rock-salt calcium monosulfide, n-type conduction by HSE06 + SOC -> thermoelectric power (TEP) at room temperature with doping of 1e+18 per cubic centimetre -496 μV/K, thermoelectric power (TEP) at room temperature with doping of 1e+19 per cubic centimetre -300 μV/K, thermoelectric power (TEP) at room temperature with doping of 1e+20 per cubic centimetre -124 μV/K, thermoelectric power (TEP) at room temperature with doping of 1e+21 per cubic centimetre -31 μV/K